First-principles data

r²SCAN+rVV10 predicts that a surface O atom (bonded to Zn, and to Ta of the adsorbate; 0.6 Å above the adsorbate-free surface's top heavy atom) beside the adsorbed product of the step O-H* + Ta(NMe2)5 → O-Ta(NMe2)4* + HNMe2 on hydroxylated wurtzite ZnO(0001), with 5.6 bridging OH per nm² (coverage 0.92 per nm²) (remark: the slab has an unscreened polarization field; the product may have lower forms) has a bonded O–Zn distance of 1.91 Å and a distance from surface O to the bonded Ta atom of the adsorbate of 1.86 Å.